First-principles data

Crystal & Symmetry & System & Theory & Result \\
\hline
WTi3O8 & C2/m & - & HSE06 & DOS near EF (about ±0.4 eV) 0.144 states/eV per atom; spin polarisation near the Fermi level 90.76 %; largest on-site spin moment 0.657 μ_B \\
LaIrSbO & P4/nmm & (100) surface, 12.6 Å film & r2SCAN & surface energy per unit area 1.1 J m-2 \\